HISS predicts that a (001) slab of triclinic Al4GaCu7 (P-1) (12.6-Å-thick slab) has a WF of 4.72 eV.